{"formula": "reconstructed clean m-HfO2(001) surface, subsequently with O exchanged for 2 Cl (2.8 per nm²)", "case": "recoil ejection of HfCl from the surface, E_kick = 25.31 eV away from the surface along its normal, on HfCl as a whole incl. bridging ligands, single run, 5 Hf-O, 1 Hf-Cl and 1 Cl-Hf anchoring bonds, Hf 3.62 Å below the topmost atom, 1.06 nm² cell, 0 K, fragment tracked as kicked atoms with attached ligands, dissociated ones removed", "xc": "r2SCAN molecular dynamics", "normal kinetic energy of the departing fragment at 97.28 fs [eV]": 8.65, "normal kinetic energy of the departing fragment at 116.19 fs [eV]": 7.17, "normal kinetic energy of the departing fragment at 136.16 fs [eV]": 6.89, "normal kinetic energy of the departing fragment at 160.57 fs [eV]": 4.01, "normal kinetic energy of the departing fragment at 185.43 fs [eV]": 3.63, "normal kinetic energy of the departing fragment at 217.41 fs [eV]": 3.28}
{"formula": "initially bare Ge(100), with buckled dimers (p(2×2)), then modified (added O: 0.8 per nm²)", "case": "recoil ejection of Ge from the surface, kick along the outward normal to the Ge atom, which has 2 Ge-Ge and 1 Ge-O bonds to the surface and lies 0.07 Å below the highest atom, 1.28 nm² cell at 0 K, one trajectory after a recoil of 6.258 eV, the departing fragment being the kicked atoms with any ligands that hung on them, less any that have broken away", "xc": "r2SCAN molecular dynamics", "normal kinetic energy of the departing fragment at 163.88 fs [eV]": 0.61, "normal kinetic energy of the departing fragment at 208.88 fs [eV]": 0.61}
{"formula": "initially clean Al(111) with 14.5 Cl atoms added per nm²", "case": "recoil ejection of Al2Cl6 from the surface, kick along the outward normal to the group Al2Cl6 as a whole, which has 1 Al-Cl bond to the surface and whose Al lies 1.21 Å below the highest atom, 0.83 nm² cell at 0 K, one trajectory after a recoil of 4.544 eV, the departing fragment being the kicked atoms with any ligands that hung on them, less any that have broken away", "xc": "r2SCAN molecular dynamics", "remark": "the fragment may still share charge with the slab where its flight was stopped", "normal kinetic energy of the departing fragment at 268.88 fs [eV]": 1.63, "normal kinetic energy of the departing fragment at 315.63 fs [eV]": 1.39, "normal kinetic energy of the departing fragment at 366.27 fs [eV]": 1.24}
{"formula": "trimethylsilylated amorphous SiO2 (2.1 OSiMe3 and 2.1 OH per nm²)", "case": "recoil ejection of Si(OH)2 from the surface, E_recoil = 17.43 eV applied to Si(OH)2 as a whole along the outward surface normal, 2 Si-O surface bonds, Si 4.83 Å below the topmost atom, 1.45 nm² cell, 0 K, single trajectory, desorbing fragment = kicked atoms and any ligands dragged along, minus those lost", "xc": "r2SCAN molecular dynamics", "remark": "may be off, as the trajectory didn't conserve energy well; a learned potential made the glass", "normal kinetic energy of the departing fragment at 7.37 fs [eV]": 15.24, "normal kinetic energy of the departing fragment at 14.98 fs [eV]": 11.71, "normal kinetic energy of the departing fragment at 24.79 fs [eV]": 7.31, "normal kinetic energy of the departing fragment at 35.83 fs [eV]": 4.84, "normal kinetic energy of the departing fragment at 49.29 fs [eV]": 3.75, "normal kinetic energy of the departing fragment at 65.87 fs [eV]": 2.23}